DFT results

Compound  Symmetry  Case  Theory  Remark  ¹¹B Fermi contact term A_iso [MHz]  ¹¹B anisotropic hyperfine constant b (A∥ = a + 2b) [MHz]  ¹¹B quadrupolar coupling constant CQ [MHz]  Atomic spin population (Voronoi partitioning) [electrons]
BN  F-43m  B on N's site, charge +1, spin 1/2, about Cs symmetry, nucleus: B with 4 N at 1.55 to 1.57 Å, 4.0 Å from the atom with the most spin, mean of 2 alike  PBEsol on HSE06 geometries  the ground state is unsure  5.98  1.81  0.28  0.012